When a surface Ta atom (bonded to 10 Ta, and to Cl of the adsorbate; level with the adsorbate-free surface's top heavy atom; one of 2 alike) beside the adsorbed product of the step AlCl3 → AlCl2* + Cl* on bare Ta(110) surface (0.81 nm⁻² coverage) is calculated with RPBE ΔSCF on r2SCAN+rVV10 geometries (remark: its lab check passed, but had no case like this; the product may have lower forms), the Ta 4f7/2 core-level binding energy (CLBE, Fermi-level reference, aligned to one measured peak) is 22.05 eV and the Ta 4f7/2 BE shift from the substrate signal is 0.49 eV.